Computed values

| Compound | System | Functional | Remark | Result |
|---|---|---|---|---|
| V_O near the a-Al2O3/β-Ga2O3(-201) interface | 1.1 Å into the β-Ga2O3 from interface 1, total charge 0, reaction: the O vacancy + H2 → 2 H on its cations | RPBE | one path at one site in one model; not checked against measurements | activation barrier in the forward direction 0.27 eV; barrier height for the reverse reaction 0.98 eV; total-energy change from initial to final state -0.71 eV |
| host Si-O bond close to the interface of an amorphous La2O3 film on amorphous SiO2 | 2.7 Å into the amorphous SiO2 from interface 1, total charge 0, reaction: Si-O + a free H atom → Si• + H-O | r²SCAN+rVV10 | one path at one site in one model; an end point may not be fully relaxed; may include a change elsewhere in the stack; more than one step, with one saddle converged; the path dips below its start; not checked against measurements | activation barrier in the forward direction 0.11 eV |
| threefold-coordinated N with a dangling bond (bonded to two Si and one Ga) near Si3N4/GaN interfaces on polar GaN faces | 1.1 Å into the amorphous Si3N4 from interface 1, the Ga face, (0001), of GaN against Si3N4, total charge 0, reaction: N-H → bare N + H on a nearby anion | RPBE | one path at one site in one model; not checked against measurements | activation barrier in the forward direction 2.14 eV; barrier height for the reverse reaction 2.01 eV; total-energy change from initial to final state 0.13 eV |
| normal O site near the interface of an amorphous HfO2 film on amorphous InGa3Zn2O8 | 4.0 Å into the amorphous InGa3Zn2O8 from interface 2, total charge +1, reaction: O-H → H on another O, sought towards the channel's middle | HISS | one path at one site in one model; not checked against measurements | activation barrier in the forward direction 1.27 eV |
| Si•(Si₂Ge) dangling bond near the HfO2/SiO2/Si0.75Ge0.25(001) interface with the Si0.75Ge0.25 held to the Si in-plane lattice | 0.4 Å into the Si0.75Ge0.25 from interface 1, the upper (001) face of Si0.75Ge0.25 against SiO2, total charge 0, reaction: Si• + H2 → Si-H + H | LC-ωPBE | one path at one site in one model; the released atom ends up bonded, not free; the same calculation in HSE06 missed its lab check | activation barrier in the forward direction 1.24 eV |
| regular As-As bond near the Al2O3/As-terminated GaAs(001) interface | 1.0 Å into the GaAs from interface 1, the upper As-terminated (001) face of GaAs against Al2O3, total charge 0, reaction: As-As + H2 → As-H + H-As | hybrid DFT (HSE06) | one path at one site in one model; not checked against measurements | activation barrier in the forward direction 1.50 eV; barrier height for the reverse reaction 1.01 eV; total-energy change from initial to final state 0.48 eV |
| regular O site near the interface of a-Al2O3 deposited on bixbyite In2O3(001) | 1.2 Å into the amorphous Al2O3 from interface 1, total charge +1, reaction: O-H → H on another O, sought towards the channel's middle | HISS | one path at one site in one model; not checked against measurements | activation barrier in the forward direction 1.30 eV |
| Ge dangling bond with mixed back-bonding (two Si, one Ge) near SiO2-covered relaxed Si0.25Ge0.75(001) | 0.9 Å into the Si0.25Ge0.75 from interface 1, total charge 0, reaction: Ge-H → bare Ge + H in a nearby bond | RPBE | one path at one site in one model; the same calculation in HSE06 missed its lab check | activation barrier in the forward direction 1.88 eV |
| an N vacancy near the interface of SiO2 on GaN(1-100) | 0.5 Å into the GaN from interface 1, total charge +2, reaction: H in the N vacancy → the vacancy + H on a nearby anion | DFT (r2SCAN) | one path at one site in one model; not checked against measurements | activation barrier in the forward direction 2.25 eV; barrier height for the reverse reaction 2.93 eV; total-energy change from initial to final state -0.68 eV |
| host In-O bond close to the interface of an amorphous Al2O3 film on amorphous InGaZnO4 | 3.3 Å into the amorphous InGaZnO4 from interface 2, total charge 0, reaction: In-O + H2O → In-OH + H-O | DFT (r2SCAN) | one path at one site in one model; may include a change elsewhere in the stack; not checked against measurements | activation barrier in the forward direction 0.56 eV |
| near-interface oxygen vacancy at SiO2/4H-SiC(11-20) | 0.0 Å into the amorphous SiO2 from interface 1, total charge 0, reaction: Si-Si + H2O → Si-OH + H-Si | DFT (r2SCAN) | one path at one site in one model; an end point may not be fully relaxed; may include a change elsewhere in the stack; not checked against measurements | activation barrier in the forward direction 1.32 eV; barrier height for the reverse reaction 1.70 eV; total-energy change from initial to final state -0.38 eV |
| near-interface Si dangling bond backed by three Si, HfSiO4 on Si(001) | 0.5 Å into the Si from interface 2, the lower (001) face of Si against HfSiO4, total charge 0, reaction: Si-H → bare Si + H in a nearby bond | hybrid DFT (HSE06) | one path at one site in one model; this method missed its lab check | activation barrier in the forward direction 2.51 eV; barrier height for the reverse reaction 0.60 eV; total-energy change from initial to final state 1.91 eV |
| an O vacancy near the interface of amorphous HfO2 on amorphous In2O3 | 2.4 Å into the amorphous In2O3 from interface 1, total charge +1, reaction: H in the O vacancy → the vacancy + H on a nearby anion | hybrid DFT (HSE06) | one path at one site in one model; an end point may not be fully relaxed; may include a change elsewhere in the stack; not checked against measurements | activation barrier in the forward direction 1.39 eV |
| V_O near the orthorhombic Hf0.5Zr0.5O2(100)/amorphous SiO2 interface | 1.8 Å into the amorphous SiO2 from interface 1, total charge 0, reaction: Si-Si + H2 → Si-H + H-Si | HISS | one path at one site in one model; may include a change elsewhere in the stack; not checked against measurements | activation barrier in the forward direction 2.50 eV |
| near-interfacial V_O in an amorphous Al2O3/SiO2 bilayer, both layers amorphous | 6.1 Å into the amorphous SiO2 from interface 1, total charge 0, reaction: among the atoms of Si-Si + H2, a step that breaks H-H and forms Si-H and Si-H | r²SCAN+rVV10 | one path at one site in one model; a more direct path may be much lower; may include a change elsewhere in the stack; not checked against measurements | activation barrier in the forward direction 1.03 eV; barrier height for the reverse reaction 3.94 eV |
| near-interfacial V_O in an amorphous Al2O3/InGa3Zn2O8 bilayer, both layers amorphous | 1.1 Å into the amorphous InGa3Zn2O8 from interface 1, total charge 0, reaction: the O vacancy + H2 → 2 H on its cations | r²SCAN+rVV10 | one path at one site in one model; not checked against measurements | activation barrier in the forward direction 0.57 eV; barrier height for the reverse reaction 1.40 eV; total-energy change from initial to final state -0.83 eV |
| •Si≡N3 defect near the interface of Si3N4 on polar-face Al0.25Ga0.75N | 1.0 Å into the amorphous Si3N4 from interface 2, the N face, (000-1), of Al0.25Ga0.75N against Si3N4, total charge 0, reaction: Si• + H2O → Si-OH + H | RPBE | one path at one site in one model; the released atom ends up bonded, not free; not checked against measurements | activation barrier in the forward direction 1.08 eV; barrier height for the reverse reaction 0.75 eV; total-energy change from initial to final state 0.32 eV |
| unbroken, regular In-O bond in the vicinity of the a-SiO2-on-a-InGaZnO4 interface (model no. 2) | 0.2 Å into the amorphous SiO2 from interface 2, total charge 0, reaction: In-O + H2 → In-H + H-O | r²SCAN+rVV10 | one path at one site in one model; may include a change elsewhere in the stack; not checked against measurements | activation barrier in the forward direction 1.37 eV; barrier height for the reverse reaction 0.15 eV; total-energy change from initial to final state 1.21 eV |
| SiO2/Si0.75Ge0.25(001) strained to Si | Si dangling bond (backed by two Si and one Ge, a model of the Pb1 centre) near the interface, 1.0 Å into the Si0.75Ge0.25 from interface 1, total charge -1, reaction: Si-H + H in a bond of the channel → bare Si + H2 | hybrid DFT (HSE06) | one path at one site in one model; the bonds that change differ from those named; the reactants have a lower arrangement; this method missed its lab check | activation barrier in the forward direction 1.24 eV |
| Ge3≡Ge• center near the Ge(001)/nitrided GeO2 interface | 0.9 Å into the Ge from interface 2, total charge 0, reaction: Ge• + H2 → Ge-H + H | HISS | one path at one site in one model; the released atom ends up bonded, not free; not checked against measurements | activation barrier in the forward direction 1.58 eV; barrier height for the reverse reaction 0.76 eV; total-energy change from initial to final state 0.81 eV |
| Si dangling bond (backed by two Si and one O) near the interface of SiO2 on Si(001) under 1.5% biaxial tension | 0.7 Å into the Si from interface 2, total charge 0, reaction: Si• + H2 → Si-H + H | RPBE | one path at one site in one model; the released atom ends up bonded, not free; the same calculation in HSE06 missed its lab check | activation barrier in the forward direction 0.40 eV; barrier height for the reverse reaction 0.46 eV; total-energy change from initial to final state -0.06 eV |
| an In dangling bond (backed by two P and one O) near the interface of HfO2 on In-terminated InP(001) | 0.9 Å into the InP from interface 2, the lower cation-terminated (001) face of InP against HfO2, total charge +1, reaction: In-H + H on an anion → bare In + H2 | DFT (r2SCAN) | one path at one site in one model; the start is hardly a minimum; not checked against measurements | activation barrier in the forward direction 0.02 eV; total-energy change from initial to final state -0.77 eV |
| near-interface Si dangling bond (back bonds: 2 N, 1 O) in Si4O5N2 on Si(001) | 1.9 Å into the amorphous Si4O5N2 from interface 1, total charge +1, reaction: Si-H + H on an anion → bare Si + H2 | hybrid DFT (HSE06) | one path at one site in one model; the bonds that change differ from those named; the reactants have a lower arrangement; not checked against measurements | activation barrier in the forward direction 1.00 eV; total-energy change from initial to final state -0.12 eV |
| near-interface Si dangling bond (back bonds: 2 N, 1 O) in Si2N2O on Si(001) | 3.4 Å into the amorphous Si2N2O from interface 2, total charge 0, reaction: Si-H + H′2 → Si-H′ + HH′ | DFT (r2SCAN) | one path at one site in one model; not checked against measurements | activation barrier in the forward direction 2.34 eV; barrier height for the reverse reaction 2.34 eV; total-energy change from initial to final state 0.00 eV |